LAK on r²SCAN geometries gives a Zn atom (with a share of the trapped electrons; neighbours O at 2.00, 2.01 and 2.04 Å; nearest metal Ga at 2.36 Å; 4.55 Å from the defect) at interstitial H (charge -1; as a hydroxyl; nearest metals Ga at 2.3 Å, Ga at 2.5 Å, Ga at 2.6 Å, Zn at 3.1 Å and Zn at 3.1 Å) in amorphous GaZnO_x (Ga/Zn = 1/2) (remark: such values missed their lab check; a learned potential made the glass; metals trap two of the electrons, and in HSE06 such forms are almost never as stable as charge +1) a C_Q (e²qQ/h) of ⁶⁷Zn of -24.7 MHz and a η (EFG) of 0.51.

LAK on r²SCAN geometries predicts that a Zn atom (bonded to 4 O; to 5 O without the defect; 3.71 Å from the defect) at an O vacancy (charge +2; the missing O was bonded to 1 In and 3 Zn; nearest metals Zn at 2.1 Å, In at 2.2 Å, Zn at 2.3 Å, Zn at 2.4 Å and In at 3.4 Å) in amorphous InZnO_x (In/Zn = 1/3) (remark: such values missed their lab check; a learned potential made the glass; includes a lasting rearrangement of the glass) has a C_Q (e²qQ/h) of ⁶⁷Zn of 21.0 MHz.

LAK on r²SCAN geometries gives a Zn atom (bonded to 5 O; 2.53 Å from the defect) at interstitial H (charge -1; as a hydroxyl; nearest metals Zn at 2.5 Å, Ga at 2.8 Å, In at 2.9 Å, Zn at 3.0 Å and Ga at 3.1 Å) in non-crystalline InGaZnO4 formed by cooling at 270 kelvin per picosecond (remark: such values missed their lab check; a learned potential made the glass; metals trap two of the electrons, and in HSE06 such forms are almost never as stable as charge +1; includes a lasting rearrangement of the glass) a C_Q (e²qQ/h) of ⁶⁷Zn of 23.4 MHz.

r²SCAN with semicore states predicts that a Zn atom (bonded to 5 O at 1.90 to 2.37 Å) in amorphous Ga-Zn oxide (Ga:Zn = 1:1) (defect-free, quenched sample 1) (remark: such values missed their lab check; a learned potential made the glass) has a C_Q (e²qQ/h) of ⁶⁷Zn of -26.6 MHz.

LAK on r²SCAN geometries predicts that a Zn atom (bonded to 4 O; 3.92 Å from the defect) at interstitial H (charge +1; as a hydroxyl; nearest metals Zn at 2.3 Å, Zn at 2.5 Å, In at 2.6 Å, Zn at 2.9 Å and In at 2.9 Å) in amorphous InZnO_x (In/Zn = 1/1) (remark: such values missed their lab check; a learned potential made the glass) has a C_Q (e²qQ/h) of ⁶⁷Zn of 34.7 MHz.

LAK on r²SCAN geometries predicts that a Zn atom (bonded to 4 O; 2.61 Å from the defect) at an O vacancy holding one H (charge +1; as H on metal; the missing O was bonded to 2 In and 2 Zn; nearest metals Zn at 2.2 Å, In at 2.2 Å, Zn at 2.6 Å, Zn at 2.6 Å and In at 2.7 Å) in In-Ga-Zn oxide (amorphous, 5:1:6 metal atomic ratio) (remark: such values missed their lab check; a learned potential made the glass) has a C_Q (e²qQ/h) of ⁶⁷Zn of 16.9 MHz.

LAK on r²SCAN geometries gives a Zn atom (bonded to 5 O; 3.76 Å from the defect) at an O vacancy (charge 0; the missing O was bonded to 1 In and 2 Ga; nearest metals Ga at 1.6 Å, Ga at 1.7 Å, In at 2.0 Å, Ga at 3.0 Å and Ga at 3.3 Å) in In-Ga-Zn oxide (amorphous, 1:4:1 metal atomic ratio) (remark: such values missed their lab check; a learned potential made the glass; the sign means little, as η is near 1) a C_Q (e²qQ/h) of ⁶⁷Zn of -27.0 MHz.

r2SCAN meta-GGA gives a Zn atom (bonded to 4 O at 1.86 to 2.11 Å) in amorphous In-Ga-Zn oxide (In:Ga:Zn = 1:3:6) (defect-free, quenched sample 1) (remark: such values missed their lab check; a learned potential made the glass) a C_Q (e²qQ/h) of ⁶⁷Zn of 27.2 MHz and a η (EFG) of 0.86.

LAK on r²SCAN geometries predicts that a Zn atom (bonded to 4 O at 1.96 to 2.12 Å) in amorphous In-Ga-Zn oxide (In:Ga:Zn = 2:1:1) (defect-free, quenched sample 6) (remark: such values missed their lab check; a learned potential made the glass) has a C_Q (e²qQ/h) of ⁶⁷Zn of -24.5 MHz.

r2SCAN meta-GGA predicts that a Zn atom (bonded to 5 O; 3.02 Å from the defect) at interstitial H (charge -1; as H on metal; nearest metals In at 1.8 Å, Zn at 1.8 Å, In at 2.8 Å, Zn at 2.8 Å and Zn at 3.0 Å) in amorphous In-Ga-Zn oxide (In:Ga:Zn = 3:1:2) (remark: such values missed their lab check; a learned potential made the glass; usually not the lowest form at this charge; includes a lasting rearrangement of the glass) has a C_Q (e²qQ/h) of ⁶⁷Zn of 28.1 MHz and a η (EFG) of 0.34.

r2SCAN meta-GGA gives a Zn atom (bonded to 4 O; 2.51 Å from the defect) at an O vacancy holding two H (charge 0; as two H on metals; the missing O was bonded to 3 In; nearest metals In at 2.0 Å, In at 2.3 Å, In at 2.8 Å, Zn at 3.5 Å and Zn at 3.6 Å) in amorphous InZnO_x (In/Zn = 1/5) (remark: such values missed their lab check; a learned potential made the glass) a C_Q (e²qQ/h) of ⁶⁷Zn of 15.4 MHz and a η (EFG) of 0.75.

r2SCAN meta-GGA predicts that a Zn atom (bonded to 5 O; 2.68 Å from the defect) at interstitial H (charge +1; as a hydroxyl; nearest metals Zn at 2.4 Å, Ga at 2.5 Å, Zn at 2.7 Å, Zn at 2.7 Å and Zn at 2.7 Å) in In-Ga-Zn oxide (amorphous, 1:1:4 metal atomic ratio) (remark: such values missed their lab check; a learned potential made the glass; includes a lasting rearrangement of the glass) has a C_Q (e²qQ/h) of ⁶⁷Zn of -18.6 MHz and a η (EFG) of 0.43.

LAK on r²SCAN geometries gives a Zn atom (bonded to 4 O; to 5 O without the defect; 2.63 Å from the defect) at an O vacancy holding one H (charge -1; as H on metal; the missing O was bonded to 1 In, 2 Ga and 1 Zn; nearest metals Zn at 1.5 Å, Ga at 1.8 Å, Ga at 2.1 Å, Zn at 2.6 Å and In at 3.6 Å) in In-Ga-Zn oxide (amorphous, 2:3:1 metal atomic ratio) (remark: such values missed their lab check; a learned potential made the glass; metals trap two of the electrons, and in HSE06 such forms are almost never as stable as charge +1) a C_Q (e²qQ/h) of ⁶⁷Zn of 35.5 MHz.

LAK on r²SCAN geometries gives a Zn atom (neighbours O at 2.06, 2.10, 2.12 and 2.41 Å; H at 1.55 Å; nearest metal In at 2.88 Å; 1.55 Å from the defect) at interstitial H (charge -1; as H on metal; nearest metals Zn at 1.5 Å, Ga at 2.1 Å, In at 3.3 Å, Zn at 3.4 Å and Ga at 3.5 Å) in amorphous In-Ga-Zn oxide (In:Ga:Zn = 1:2:1) (remark: such values missed their lab check; a learned potential made the glass; usually not the lowest form at this charge; includes a lasting rearrangement of the glass) a C_Q (e²qQ/h) of ⁶⁷Zn of -30.7 MHz and a η (EFG) of 0.33.

r2SCAN meta-GGA predicts that a Zn atom (bonded to 4 O; to 5 O without the defect; 2.96 Å from the defect) at interstitial H (charge -1; as a hydroxyl; nearest metals Zn at 2.6 Å, In at 2.6 Å, Zn at 3.0 Å, In at 3.0 Å and In at 3.2 Å) in In-Ga-Zn oxide (amorphous, 5:1:3 metal atomic ratio) (remark: such values missed their lab check; a learned potential made the glass; it may ionize in a larger cell; metals trap two of the electrons, and in HSE06 such forms are almost never as stable as charge +1; includes a lasting rearrangement of the glass) has a C_Q (e²qQ/h) of ⁶⁷Zn of 33.5 MHz and a η (EFG) of 0.21.

HSE06 on r²SCAN geometries gives a Zn atom (bonded to 5 O; 2.75 Å from the defect) at interstitial H (charge +1; as a hydroxyl; nearest metals Zn at 2.4 Å, Zn at 2.6 Å, Zn at 2.6 Å, In at 2.7 Å and Zn at 2.8 Å) in amorphous InZnO_x (In/Zn = 1/2) (remark: such values missed their lab check; a learned potential made the glass) a C_Q (e²qQ/h) of ⁶⁷Zn of 21.7 MHz.